When Ga at an interstitial site (Gaᵢ) in tetragonal Hf₈N₅ (P4̄m2) is calculated with r2SCAN, the binding energy of an extra gallium atom to the host lattice is -2.53 eV, the volume occupied by a single inserted Ga atom is 16.0 Å3 and the change in total magnetization of the cell upon insertion of one Ga atom is 0.00 μ_B. We ran derived from HSE06, and from the study of doping limits (r2SCAN, against HSE06's band edges) on MgZnSnO4 (Imma) and found that its separation of the n-type and p-type Fermi-level pinning energies is 2.45 eV. When cubic Fe₄MnTi (F4̄3m) is calculated with r2SCAN, the maximum on-site magnetic moment is 3.64 μ_B, the magnetisation μ0M is 1.71 T, the abs(P(EF)) is 70 % and the min(E_non-FM) − EFM is 136 meV per magnetic atom. We ran r2SCAN on N at an interstitial site (Nᵢ) in orthorhombic V₂C and found that its binding energy of an extra nitrogen atom to the host lattice is 2.03 eV, its volume occupied by a single inserted N atom is 3.4 Å3 and its change in total magnetization of the cell upon insertion of one N atom is 0.00 μ_B. When α-Mg₂GeO₄ is calculated with HSE06, the net magnetic moment μ is 0.00 μB/atom. We ran r2SCAN on the (10-12) surface of GdAl3 (P63/mmc) and found that its surface energy γ is 1.42 J/m². We ran the study of a defect in HSE06 (on r2SCAN's structures) on Zr-site Ta (TaZr) in triclinic Zr₃HfO₈ (P1) and found that its EC − ED (HSE06) is 0.97 eV, its acceptor transition level of the defect above the valence band maximum (HSE06) is 5.05 eV and its HSE06 trap depth of the deepest defect level, relative to the nearest band edge is 0.97 eV. When tetragonal Rh₄Ru₅ (I4/mmm) is calculated with r2SCAN, the formation energy per atom is 0.03 eV atom⁻¹. When orthorhombic ZnMg₂Te₃ (Cmc2₁) is calculated with HSE06, the calculated lowest direct bandgap is 2.97 eV and the calculated band gap with SOC is 2.68 eV. We ran r2SCAN on monoclinic Mo₅GdO₈ (P2₁/c) and found that its mean atomic volume is 11.4 Å3/atom. When FeCoPt2 (P4/mmm) is calculated with r2SCAN, the minimum anti-site pair energy is 0.31 eV. When tetragonal CrAlSr₂AsO₃ (P4/nmm) is calculated with r2SCAN, the maximum on-site magnetic moment is 2.83 μ_B, the magnetisation μ0M is 0.00 T, the abs(P(EF)) is 0.00 % and the min(E_non-FM) − EFM is -431 meV per magnetic atom. When tetragonal HgMg₄S₅ (I4̄) is calculated with r2SCAN, the formation energy per atom is -1.36 eV atom⁻¹. When monoclinic CuAgSe₂ (P2₁/c) is calculated with r2SCAN, the mean atomic volume is 20.3 Å3/atom. When a neutral missing Sb atom (VSb) in rhombohedral BiSbTe₃ (R3m) (in the antimony-rich limit) is calculated with r2SCAN+rVV10, the defect formation enthalpy ΔHf is 1.14 eV. We ran r2SCAN on hexagonal Pb₃InZr₅ (P6₃/mcm) and found that its net magnetic moment μ is 0.00 μB/atom. We ran DD-RSH-CAM with spin-orbit coupling on monoclinic CdGeO₃ (C2/c) and found that its calculated excess of the smallest direct bandgap over the fundamental bandgap at the DD-RSH-CAM level is 0.19 eV. We ran HSE06, as a correction to r2SCAN+rVV10 on the (010) surface of CuCdGaS3 (Cm) (atoms: as cut, against: water) and found that its HSE06 ionization potential is 5.02 eV and its electron affinity χ calculated with HSE06 is 3.55 eV. When Zn3W2O9 (P21/m) is calculated with HSE06, the formation energy per atom is -1.89 eV atom⁻¹. We ran r2SCAN on monoclinic Li₃Nd₂B₃O₉ (P2₁/c) and found that its shear elastic modulus is 46 GPa and its elastic modulus (E) is 120 GPa. We ran r2SCAN on Lu2O3 (Ia-3) and found that its calculated lowest direct bandgap is 4.10 eV. Measurements on it find a band gap of 5.8 eV (cubic). We ran r2SCAN on IrAg8Ge8Si7P24 (Cm) and found that its formation energy per atom is -0.08 eV atom⁻¹. We ran HSE06 on tetragonal CdHg₂Mg₂Se₅ (I4̄m2) and found that its calculated band gap is 1.30 eV. When orthorhombic In₃Pt₂Ba (Cmcm) is calculated with r2SCAN, the net magnetic moment μ is 0.00 μB/atom. When tetragonal Zn₃P₂S₈ (P4̄n2) is calculated with derived from HSE06, and from the study of self-trapping (r2SCAN, with the carrier's self-interaction removed), with any spin-orbit correction, the calculated band gap (including any spin-orbit correction) minus the self-trapped hole level depth is 2.67 eV. When cubic Zn₄OsMo (F4̄3m) is calculated with r2SCAN, the maximum on-site magnetic moment is 0.62 μ_B, the magnetisation μ0M is 0.00 T, the abs(P(EF)) is 0.00 % and the min(E_non-FM) − EFM is -6 meV per magnetic atom. When monoclinic Mg₂BN₂Br (C2/c) is calculated with r2SCAN, the calculated band gap is 3.97 eV. We ran r2SCAN on triclinic NiBi₁₇Y₆O₃₆ (P1) and found that its mean atomic volume is 17.1 Å3/atom. When triclinic LiMnC₂O₆ (P1̄) is calculated with r2SCAN+rVV10, the formation energy per atom is -1.81 eV atom⁻¹. When C at an interstitial site (Cᵢ) in tetragonal CdPd₁₂Ti₃ (P4/mmm) is calculated with r2SCAN, the binding energy of an extra carbon atom to the host lattice is -1.67 eV, the volume occupied by a single inserted C atom is 8.2 Å3 and the change in total magnetization of the cell upon insertion of one C atom is 0.00 μ_B. When MoAl4 (Cm) is calculated with r2SCAN, the mean atomic volume is 15.8 Å3/atom. We ran HSE06 on monoclinic Cu₂SiS₃ and found that its mean atomic volume is 17.8 Å3/atom.